First-principles data

compound, space group, method, remark, result, measured
NiRhIr2, C2/m, r2SCAN, -, mean Bader basin volume (Ni) 10.1 Å³; mean Bader basin volume (Rh) 13.5 Å³; mean Bader basin volume (Ir) 14.9 Å³, -
RbNiI3, P63/mmc, r2SCAN+U+rVV10, -, "sizes of spin moments (with spin-orbit coupling, Ni) 1.52 μB", -
VPd3Pt4, C2/m, r2SCAN, -, elastic constant (C46) -5.0 GPa, -
LaCeO2Se, P3m1, r2SCAN, -, volume 20.4 Å³/atom, -
Cs2SrSnBr6, P4/mmm, r2SCAN+rVV10 shifted to the HSE06 gap, -, refractive index at 589 nm (across c) 2.21; refractive index at 589 nm (along c) 1.93, -
PbNi(SeO3)2, Pnma, r2SCAN+U shifted to the HSE06 gap, -, refractive index at 589 nm (along a) 2.05; refractive index at 589 nm (along b) 2.16; refractive index at 589 nm (along c) 2.11, -
Cs3SrV2F9, P-3m1, r2SCAN+U, -, "electrons per atom (filled shells, Cs 5p) 5.9; band centre from the valence band top (filled shells, Cs 5p) -8.92 eV; electrons per atom (filled shells, V 3d) 3.4; band centre from the valence band top (filled shells, V 3d) -0.68 eV; electrons per atom (filled shells, F 2p) 5.8; band centre from the valence band top (filled shells, F 2p) -5.55 eV", -
ScZr2TiO, P4/mmm, r2SCAN, -, net magnetic moment 0.00 μB/atom, -
K2CrHf2Se6, C2/m, r2SCAN+rVV10, -, energy above hull 3 meV/atom; cohesive energy 4.61 eV/atom; density 5.40 g/cm³; formation energy with spin-orbit coupling -1.414 eV/atom, -
Ba2Mg5Ag3, Ibam, r2SCAN, -, "electrons per atom (filled shells, Ba 5p) 6.0; band centre from the Fermi level (filled shells, Ba 5p) -14.13 eV; electrons per atom (filled shells, Ag 4d) 9.9; band centre from the Fermi level (filled shells, Ag 4d) -5.14 eV", -
AlB2, P6/mmm, r2SCAN, -, shear modulus 125 GPa; Young's modulus 309 GPa; Poisson ratio 0.23; density 3.18 g/cm³; hydrostatic bulk modulus 188 GPa; universal anisotropy index 4.8, "Young's modulus 412 GPa, density 3.16 g/cm³, bulk modulus 170 GPa"
La2H4Se, R-3m, r2SCAN, -, formation energy -1.16 eV/atom, -
MnNbS4, P2/m, r2SCAN+rVV10, -, log moment slope with log volume 0.59; hydrostatic bulk modulus 30.5 GPa, -
Ni(OH)Cl, R3m, r2SCAN+U+rVV10, -, net magnetic moment 0.00 μB/atom, -
Pd4Pt3Au2, C2/m, r2SCAN, -, "sizes of spin moments (with spin-orbit coupling, Pd) 0.00 μB; sizes of spin moments (with spin-orbit coupling, Pt) 0.00 μB; net spin moment (with spin-orbit coupling) 0.00 μB per formula unit", -
HfMoSn, I4mm, r2SCAN, -, states at the Fermi level 0.13 per eV per atom, -
Ti6ON, P-31c, r2SCAN, -, shear modulus 76.0 GPa; Young's modulus 198 GPa; Poisson ratio 0.30; density 4.82 g/cm³; hydrostatic bulk modulus 166 GPa; universal anisotropy index 0.33, -
C6H6S6, P21/c, r2SCAN+rVV10, -, distance to the next valence band 0.00 eV, -
C10H12N4O5S2Zn, C2/c, r2SCAN+rVV10 shifted to the HSE06 gap, -, refractive index at long wavelengths 1.76; electronic permittivity 3.10; refractive index at 589 nm 1.80; birefringence at long wavelengths 0.205; birefringence at 589 nm 0.231; Abbe number 28, -
Cs2CuAuBr2Cl4, I4/mmm, r2SCAN+rVV10 shifted to the HSE06 gap, -, refractive index at 589 nm (across c) 1.06; refractive index at 589 nm (along c) 2.13, -
Ca3Rh2As3, Cmcm, r2SCAN, -, mean interband ε2 from 800 to 2500 nm 18, -
KCdCrF6, P-31c, r2SCAN+U, -, other spins edge below the valence band top 1.87 eV; other spins edge above the conduction band bottom 0.01 eV, -
Mg4RhIrIn2, P-6m2, r2SCAN, -, calculated band gap 0.00 eV, -
Ni3O4, C2/m, r2SCAN+U, -, log moment slope with log volume 0.33; hydrostatic bulk modulus 162 GPa, -
SmFe4Al8, I4/mmm, r2SCAN, 4f moments left out, log moment slope with log volume 1.62; hydrostatic bulk modulus 115 GPa, -
BaTiSiO5, C2/c, HSE06, -, calculated least direct gap 4.16 eV; calculated band gap with spin-orbit coupling 4.12 eV, -
Nb2WMn, Fm-3m, r2SCAN, -, absorption of a small sphere in water (400 to 700 nm) 12 μm²/μm³; absorption of a small sphere in water (700 to 1350 nm) 2.9 μm²/μm³, -
RbAg2TaTe4, Ama2, r2SCAN+rVV10, -, energy above hull 5 meV/atom; cohesive energy 3.67 eV/atom; density 5.96 g/cm³; formation energy with spin-orbit coupling -0.478 eV/atom, -
Pt7InP2, I4/mmm, r2SCAN, -, nearest neighbours (Pt–P) 2.39 Å; nearest neighbours (Pt–In) 2.80 Å, -
Y3Pd3Al2, P63/mcm, r2SCAN, -, states at the Fermi level per eV per atom of its element (Y 4d) 0.88; states at the Fermi level per eV per atom of its element (Pd 4d) 0.14; states at the Fermi level per eV per atom of its element (Al 3p) 0.41, -
CoNiCuGe2, Pmma, r2SCAN, -, mean Bader basin volume (Co) 11.1 Å³; mean Bader basin volume (Ni) 10.9 Å³; mean Bader basin volume (Cu) 11.7 Å³; mean Bader basin volume (Ge) 14.9 Å³, -
LaScCu2, R-3m, r2SCAN, -, permittivity at 633 nm (ε1) -5.9; permittivity at 633 nm (ε2) 19, -